- Y2Zn17 (P63/mmc): r2SCAN first-neighbor distance r(Zn–Zn) 2.51 Å, NN Y–Zn separation 3.04 Å
- magnesium neptunium sulfide MgNpS₃ (P2₁/m): r2SCAN NN Mg–S separation 2.55 Å, NN Np–S separation 2.75 Å
- C₁₇H₁₅BrO (C2): r2SCAN+rVV10 NN C–H separation 1.08 Å, NN C–O separation 1.20 Å, first-neighbor distance r(C–C) 1.39 Å, NN C–Br separation 1.90 Å
- potassium promethium erbium telluride K₂PmErTe₄ (P2/m): r2SCAN+rVV10 NN Er–Te separation 3.08 Å, NN Pm–Te separation 3.15 Å, NN K–Te separation 3.45 Å
- potassium cadmium zirconium sulfide K₂CdZr₃S₈ (R3m): r2SCAN+rVV10 NN Zr–S separation 2.57 Å, NN Cd–S separation 2.63 Å, NN K–S separation 2.95 Å
- intermetallic Ag₄AuGa₃ (I4/mmm): r2SCAN first-neighbor distance r(Ag–Ag) 2.84 Å, NN Au–Ga separation 2.84 Å, first-neighbor distance r(Ga–Ga) 2.84 Å
- PoF₄ (I4₁/amd): r2SCAN NN Po–F separation 2.21 Å
- cesium strontium dysprosium chloride CsSrDyCl₆ (P312): r2SCAN+rVV10 NN Dy–Cl separation 2.64 Å, NN Sr–Cl separation 2.88 Å, NN Cs–Cl separation 3.43 Å
- potassium hafnium chloride K₂HfCl₈ (C2/m): r2SCAN+rVV10 first-neighbor distance r(Cl–Cl) 2.05 Å, NN Hf–Cl separation 2.45 Å, NN K–Cl separation 3.04 Å
- Sb₃AsS₆ (P2₁/m): r2SCAN+rVV10 NN As–S separation 2.30 Å, NN Sb–S separation 2.38 Å
- Ca₂MnO₃Cl (P4/nmm): r2SCAN+U+rVV10 NN Mn–O separation 1.89 Å, NN Ca–O separation 2.21 Å, NN Ca–Cl separation 2.90 Å
- LiYSeS (R3m): r2SCAN NN Y–S separation 2.74 Å, NN Li–Se separation 2.78 Å